{"formula": "tetragonal SnLaCa", "sg": "I4/mmm, No. 139", "xc": "r2SCAN", "electrons per atom (filled shells, Sn 5p)": 3.6, "band centre from the Fermi level (filled shells, Sn 5p) [eV]": -1.45}
{"formula": "orthorhombic Zr2S", "sg": "Pnnm, No. 58", "xc": "r2SCAN", "electrons per atom (filled shells, Zr 4d)": 3.2, "band centre from the Fermi level (filled shells, Zr 4d) [eV]": -2.05, "electrons per atom (filled shells, S 3p)": 4.4, "band centre from the Fermi level (filled shells, S 3p) [eV]": -5.83}
{"formula": "monoclinic Au8La3Ge3", "sg": "C2/m, No. 12", "xc": "r2SCAN", "electrons per atom (filled shells, Ge 4s)": 1.6, "band centre from the Fermi level (filled shells, Ge 4s) [eV]": -8.65, "electrons per atom (filled shells, Ge 4p)": 3.0, "band centre from the Fermi level (filled shells, Ge 4p) [eV]": -3.31}
{"formula": "BaFeF6", "sg": "I4/mmm", "xc": "r2SCAN+U", "electrons per atom (filled shells, Ba 5p)": 5.9, "band centre from the valence band top (filled shells, Ba 5p) [eV]": -9.78, "electrons per atom (filled shells, Fe 3d)": 5.4, "band centre from the valence band top (filled shells, Fe 3d) [eV]": -6.00, "electrons per atom (filled shells, F 2p)": 5.7, "band centre from the valence band top (filled shells, F 2p) [eV]": -2.63}
{"formula": "orthorhombic ZnCeTlSe3", "sg": "Cmcm, No. 63", "xc": "r2SCAN+rVV10", "electrons per atom (filled shells, Zn 3d)": 10, "band centre from the valence band top (filled shells, Zn 3d) [eV]": -7.71, "electrons per atom (filled shells, Se 4p)": 4.7, "band centre from the valence band top (filled shells, Se 4p) [eV]": -2.97}
{"formula": "orthorhombic Bi2AlLiFr2", "sg": "Ibam, No. 72", "xc": "r2SCAN+rVV10", "electrons per atom (filled shells, Al 3p)": 1.9, "electrons per atom (filled shells, Bi 6s)": 1.7, "band centre from the valence band top (filled shells, Bi 6s) [eV]": -10.23, "electrons per atom (filled shells, Bi 6p)": 4.2, "band centre from the valence band top (filled shells, Bi 6p) [eV]": -1.49}
{"formula": "tetragonal Sn2CdMgP4", "sg": "I-4, No. 82", "xc": "r2SCAN+rVV10", "electrons per atom (filled shells, Cd 4d)": 10, "band centre from the valence band top (filled shells, Cd 4d) [eV]": -8.09, "electrons per atom (filled shells, Sn 5s)": 1.2, "band centre from the valence band top (filled shells, Sn 5s) [eV]": -8.16, "electrons per atom (filled shells, Sn 5p)": 2.2, "electrons per atom (filled shells, P 3p)": 4.2}
{"formula": "tetragonal Co5TaSc2B2", "sg": "P4/mbm, No. 127", "xc": "r2SCAN", "electrons per atom (filled shells, Sc 3d)": 1.9, "band centre from the Fermi level (filled shells, Sc 3d) [eV]": -2.56, "electrons per atom (filled shells, Ta 5d)": 4.0, "band centre from the Fermi level (filled shells, Ta 5d) [eV]": -3.01, "electrons per atom (filled shells, Co 3d)": 7.8, "band centre from the Fermi level (filled shells, Co 3d) [eV]": -2.39}
{"formula": "Lu3NiRh2", "sg": "P4/mmm", "xc": "r2SCAN", "electrons per atom (filled shells, Lu 5d)": 2.1, "band centre from the Fermi level (filled shells, Lu 5d) [eV]": -2.68, "electrons per atom (filled shells, Lu 4f)": 14, "band centre from the Fermi level (filled shells, Lu 4f) [eV]": -4.62, "electrons per atom (filled shells, Ni 3d)": 8.9, "band centre from the Fermi level (filled shells, Ni 3d) [eV]": -1.93}
{"formula": "tetragonal MnMo3Nb4", "sg": "P4/mmm, No. 123", "xc": "r2SCAN", "electrons per atom (filled shells, Nb 4d)": 4.2, "band centre from the Fermi level (filled shells, Nb 4d) [eV]": -2.17, "electrons per atom (filled shells, Mo 4d)": 5.3, "band centre from the Fermi level (filled shells, Mo 4d) [eV]": -2.05, "electrons per atom (filled shells, Mn 3d)": 5.7, "band centre from the Fermi level (filled shells, Mn 3d) [eV]": -2.18}
{"formula": "Y8InAl2", "sg": "Immm", "xc": "r2SCAN", "electrons per atom (filled shells, Al 3p)": 2.5, "band centre from the Fermi level (filled shells, Al 3p) [eV]": -1.66}
{"formula": "orthorhombic InCuPt14", "sg": "Amm2, No. 38", "xc": "r2SCAN", "electrons per atom (filled shells, In 5p)": 2.2, "band centre from the Fermi level (filled shells, In 5p) [eV]": -4.84}
{"formula": "trigonal U2AcCs3S9", "sg": "P-3m1, No. 164", "xc": "r2SCAN+rVV10", "electrons per atom (filled shells, Cs 5p)": 6.0, "band centre from the valence band top (filled shells, Cs 5p) [eV]": -7.46, "electrons per atom (filled shells, Ac 6d)": 1.9, "electrons per atom (filled shells, Ac 5f)": 0.5, "band centre from the valence band top (filled shells, Ac 5f) [eV]": -2.53, "electrons per atom (filled shells, U 6d)": 2.9}
{"formula": "Mn5Co6Si", "sg": "Immm", "xc": "r2SCAN", "electrons per atom (filled shells, Mn 3d)": 5.8, "band centre from the Fermi level (filled shells, Mn 3d) [eV]": -2.21, "electrons per atom (filled shells, Co 3d)": 7.9, "band centre from the Fermi level (filled shells, Co 3d) [eV]": -1.94, "electrons per atom (filled shells, Si 3p)": 3.2, "band centre from the Fermi level (filled shells, Si 3p) [eV]": -4.46}
{"formula": "trigonal FrK2ScP2O8", "sg": "P-3m1, No. 164", "xc": "r2SCAN", "electrons per atom (filled shells, K 3p)": 6.0, "band centre from the valence band top (filled shells, K 3p) [eV]": -11.84, "electrons per atom (filled shells, Sc 3d)": 1.2, "band centre from the valence band top (filled shells, Sc 3d) [eV]": -3.67, "electrons per atom (filled shells, P 3p)": 1.1, "band centre from the valence band top (filled shells, P 3p) [eV]": -4.83}
{"formula": "tetragonal C8H12O8Si", "sg": "P-421c, No. 114", "xc": "r2SCAN+rVV10", "electrons per atom (filled shells, H 1s)": 0.6, "band centre from the valence band top (filled shells, H 1s) [eV]": -3.92, "electrons per atom (filled shells, Si 3p)": 0.9, "band centre from the valence band top (filled shells, Si 3p) [eV]": -6.16, "electrons per atom (filled shells, C 2p)": 2.5, "band centre from the valence band top (filled shells, C 2p) [eV]": -4.23}